1. gas-phase ion-pair formation e⁻ + GaMe2(OH2) → GaMe2⁻ + H2O⁺ + e⁻: CCSD(T)//ωB97X-D3(BJ) (remark: not checked against measurements) 0 K thermochemical threshold energy 11.79 eV
2. electron-impact fragmentation of InH2I gas into the cation InHI⁺ and the atomic anion H⁻: CCSD(T)//ωB97X-D3(BJ) (remark: not checked against measurements) 0 K thermochemical threshold energy 9.21 eV
3. beta-silicon nitride, oxygen-oxygen pair (O_N–O_i), ground-state structure at each charge state q: DD-r²SCAN (remark: not checked against measurements) Ω_rel for q = -1 with EF at the valence-band maximum 1.8 Å^3, relaxation volume ΔV_rel of the -1 charge state, Fermi energy at the conduction band edge -0.4 Å^3, slope of defect formation energy vs. (001) biaxial tensile strain, charge state -1, Fermi level at VBM -98 meV/%, strain sensitivity of the defect formation energy under [100] uniaxial tensile stress, signed minimum over orientations (q = -1, Fermi level at VBM) -136 meV/%, maximum strain derivative of the defect formation energy over orientations, uniaxial tension along [100], charge state -1, Fermi level at the VBM 59 meV/%
4. SiH3I/HfSi(210) adsorption system (Si-terminated surface, crystal axes chosen so that b < c < a): r²SCAN+rVV10//rev-vdW-DF2 (remark: the same calculation in rev-vdW-DF2 missed its lab check on binding energies; some starts fell apart, so it may be short-lived) G_ads (harmonic), 10 Pa, 200 °C -0.81 eV, G_ads (harmonic), 10 Pa, 300 °C -0.55 eV, G_ads (harmonic), 10 Pa, 400 °C -0.30 eV
5. perovskite-phase SrTiO3 with Hf occupying 1 of the Ti sites in 4 formula units, stress-free, space group P1, pseudocubic axes a ≤ b ≤ c, single domain at 0 K and fixed strain: DFT (LDA) (remark: the same calculation in r2SCAN+rVV10 missed its lab check; seems to include a switch that may be irreversible; the cell is polar, so this may be a frozen ferroelectric's response; its symmetry isn't settled; omits the quantum motion that keeps real SrTiO3 non-polar) large-signal εr (E ∥ a, ±1 MV/cm) 139, induced dipole moment per unit volume along a at 1 MV/cm (stiffer bias polarity) 10.16 μC cm⁻², capacitive energy density at an a-axis electric field of 1 MV/cm with the stiffer polarity 3.90 J/cm³, a-axis polarisation induced by a field of 1 MV/cm in the more polarisable sense 14.33 μC cm⁻², Wst (1 MV/cm, E ∥ a, softer sense) 4.66 J/cm³
6. 4H-silicon carbide, substitutional zinc impurity at the carbon site (ZnC), polytype 4H, h site of the C sublattice, defect charge -1, spin moment 1 μB: r²SCAN + T-matrix (remark: not checked against measurements; the defect's scattering is probably a little low; a weak resonance can come from the cell's size; leaves out scattering by the defect's spin or reorientation; rough, as its electronic state depends on the k-points) phonon-scattering resonance frequency f_res 3.9 THz
7. rutile modification of TiO2, (101) film strained 50% of the way to the lattice of SnO2, space group P1, the ideal rutile cell's axes: PBEsol on r²SCAN+rVV10 geometries (remark: this method missed its lab check; its symmetry isn't settled) aa component of the electronic dielectric tensor 6.93, ε^∞_bb 6.94, ε∞ along c 8.68
8. gas-phase ion-pair formation e⁻ + MgH(NHMe) → Mg(NHMe)⁺ + H⁻ + e⁻: B2GP-PLYP-D3(BJ)//ωB97X-D3(BJ) (remark: not checked against measurements) 0 K thermochemical threshold energy 9.38 eV
9. aqueous-phase oxidation of GeH(GeH3)(SiH3)-SiH3 (a model cluster for SiGe) with H2O2 at the Ge-Si bond, stepwise oxidative pathway, 1 M etchant, 3 added explicit waters: LC-ωPBE-D3(BJ)/SMD//B3LYP-D4 (remark: this method missed its lab check) Gibbs free energy of the reactant complex relative to the separated reactants at 25 °C 28.1 kJ mol⁻¹, intermediate-state free energy ΔG measured from the separate reactants at 25 °C (bond ruptured, nothing bound in its place) 119.2 kJ mol⁻¹, Gibbs energy of the second transition state relative to the separated reactants (Ge-O forms and O-O breaks, 25 °C) 164.2 kJ/mol, Gibbs free energy change from the separated reactants to the product complex at 25 °C -382.8 kJ mol⁻¹
10. Ru(0001) (bare) versus SiOCH, represented by methylated amorphous SiO2 with 2.8 Si–CH3 and 1.4 OH per nm², initial uptake of tricarbonyl(2,3-dimethylbutadiene)ruthenium after the inhibitor bis(dimethylamino)dimethylsilane (100 Pa; a layer with a one-molecule gap in each cell wherever it stays, which leaves SiOCH with none), partial pressure of the precursor: 10 Pa: transition-state theory on r²SCAN+rVV10 (no better than guessing on published processes) (remark: this method missed its lab check on sticking probabilities; first steps on ideal surfaces, not a film's selectivity; one patch of a glass that a learned potential made; the slab may have a lower form; this approach missed its lab check on selectivity; uptake on Ru(0001) may be too high; uptake on SiOCH may be too low) log10 of the ratio of the uptake rate on Ru(0001) to that on SiOCH at 150 °C 13.3
11. the gas-phase reaction [ZnMeEt]2 → 2 ZnMeEt: r²SCAN-D4//PBE0-D3(BJ) (remark: not checked against measurements; the dimer is a loose pair) enthalpy of dissociation at 298 K 23.8 kJ mol⁻¹
12. aluminum- and gadolinium-doped HfO2 in the nonpolar Pbcn o-phase (3.12% and 3.12% of cation sites, respectively) with a compensating oxygen deficiency of 1.56% of the O sites, no applied stress, one SQS realization with cell contents Hf30AlGdO63: DFT-r2SCAN (remark: not checked against measurements) E − E_Pca2_1 22.9 meV per formula unit